Calculated properties

Task: estimate the HSE06 result for the Ru(Al) defect in zinc-blende aluminium phosphide in #216 (defect charge of +1).
Answer: nearest-neighbor Ru–P distance (4 P atoms) 2.28 Å and radial force constant k_r between Ru and each of its 4 nearest P neighbours 9.7 eV/Å²